DFT results

near-interface oxygen interstitial in a-HfO2/ML-MoS2, 0.2 Å into the monolayer MoS2 from interface 2, bonded to 1 Hf + 1 S at charge 0, bonded to 1 H + 2 Hf at charge -2 / TASK (remark: one site in one model; one charge is only metastable; the defect moves or rebonds away from this site; its depth differs with its charge; the same calculation in HSE06 missed its lab check) / CTL (0/-2) referenced to the VBM of single-layer MoS2 1.96 eV / CTL (-1/-2) referenced to the VBM of single-layer MoS2 1.81 eV
near-interface hydrogen interstitial in a-SiO2/ML-MoS2, monolayer MoS2, 0.4 Å from interface 2, O CN = 1 at q = +1, S CN = 1 at q = -1 / r2SCAN+rVV10 (remark: one site in one model; a metastable level in HSE06; the same calculation in HSE06 missed its lab check) / CTL (0/-1) referenced to the VBM of single-layer MoS2 1.56 eV